- GaN, O at the N position complexed with Fe at the Ga position, charge 0, spin 2, about Cs symmetry: HSE06 hybrid DFT net spin on all the Fe atoms 3.65 electrons, net spin on all the Ga atoms 0.06 electrons, net spin on all the N atoms 0.24 electrons, net spin on all the O atoms 0.04 electrons
- monoclinic ZrO2 (space group P2_1/c), Fe at the Zr position, charge -2, spin 2, about C1 symmetry: r²SCAN on HSE06 geometries net spin on all the Fe atoms 3.70 electrons, net spin on all the O atoms 0.28 electrons, net spin on all the Zr atoms 0.02 electrons